RuCoNiAl(100) surface (I-4m2), 7.2 Å film by r²SCAN (remark: doubtful) => work function Φ 4.50 eV
Pt₇Pd₂(0001) surface (P-31m), 6.8 Å film by r²SCAN => work function Φ 5.85 eV
RuIn3, (100) film, about 10 Å thick, with Al for the outermost In by PBEsol => work function Φ 4.34 eV
BaPd2Ge (R-3m), (11-20) surface, 6.5 Å film by rMS-RPBEl => work function Φ 2.88 eV
PdZrMoSe₆ (Cm), nanosheet, 2 layers by rVV10 (remark: doubtful) => work function Φ 5.57 eV
ScAs, (001) film, about 14 Å thick, with Y for the outermost Sc by PBEsol => work function Φ 3.98 eV
RuIr(110) surface (I4₁/amd), 9.4 Å film by vdW-DF-cx => work function Φ 4.96 eV
VNi₂Al₃(110) surface (P4/mmm), 3.9 Å film by PBEsol => work function Φ 4.47 eV
Ni2AgSn (Ama2), (010) surface, 9.6 Å film by WC => work function Φ 4.42 eV
Ca₆Pt₅Ag, film with its surfaces parallel to the (010) planes, about 7 Å thick ({110} on the underlying cubic axes) by HSE06 (remark: doubtful) => work function Φ 2.98 eV
Hf2Sn (I4/mcm), (100) surface, 13.6 Å film by HLE17 => work function Φ 3.84 eV
Zr₂TaFe(110) surface (P4mm), 4.4 Å film by PBEsol => work function Φ 4.02 eV
TiIr₂In(110) surface (P4/mmm), 8.4 Å film by HSE06 => work function Φ 4.57 eV
Ti₅Zn₄Al(110) surface (P4/mmm), 7.9 Å film by r²SCAN (remark: doubtful) => work function Φ 3.87 eV
TiAg₂Al, film with its surfaces parallel to the (110) planes, about 8 Å thick, with W for the outermost Ti by PBEsol => work function Φ 4.54 eV
Pt₄NiCu₅, film with its surfaces parallel to the (100) planes, about 13 Å thick (on the ordered crystal's own axes), with Ag for the outermost Cu by BLYP => work function Φ 4.24 eV
CaY2Te3 (Immm), (010) surface, 6.1 Å film by r²SCAN => work function Φ 3.01 eV
La₃FeC₃(110) surface (Cmcm), 13.4 Å film by SOGGA => work function Φ 2.50 eV
CoPt₄Ni(101) surface (P4/mmm), 10.5 Å film by PBEsol => work function Φ 5.15 eV
LaRhGe(110) surface (I4₁md), 6.1 Å film by rev-vdW-DF2 => work function Φ 2.61 eV
NaPdTl₂F₆(100) surface (I4/mmm), 11.9 Å film by r2SCAN+SOC => work function Φ 5.54 eV
Co₂PtNi₃(0001) surface (R-3m), 12.4 Å film by PBEsol => work function Φ 5.14 eV
Ir₇Rh₂(11-20) surface (P-31m), 9.4 Å film by TM => work function Φ 5.24 eV
BaPdIn(001) surface (C2/m), 11.4 Å film by r²SCAN => work function Φ 2.18 eV